Simulation summary

When platinum substitution for titanium at the TiSi(010)/Si(110) interface (1.59×10¹⁴ per cm²) is calculated with HSE06 (remark: another sort of site lies lower; a nearly equal site gives another shift; an idealized interface; the same calculation in r2SCAN failed its lab check), the n-SBH shift relative to the undoped interface is -0.01 eV.
When hexagonal TiB$_{2}$(10$\bar{1}$1) deposited on orthorhombic GeS(100) is calculated with r2SCAN+rVV10, the minimum distance across the interface d$_{min}$ is 1.83 angstrom and the dipole-induced potential shift at the interface is 0.14 eV.
We ran r2SCAN+rVV10 on Au(001)/BaO-terminated BaZrO$_{3}$(001) (remark: this method failed a lab check: a work of adhesion's change between two substrates) and found that its W$_{sep}$ is 0.90 J m⁻², its adhesion work (no more than twice the surface energy of the metal) is 0.90 J m⁻² and its Young's contact angle is 111 °.
When the β-AlIn$_{0.25}$Ga$_{0.75}$O$_{3}$/β-Al$_{1.25}$In$_{0.5}$Ga$_{0.25}$O$_{3}$ heterojunction on β-Ga$_{2}$O$_{3}$($\bar{2}$01) is calculated with a dielectric-dependent hybrid+SOC (remark: this method failed a lab check: barrier for holes), the band offset VBM(first layer) − VBM(second layer) is -0.176 eV.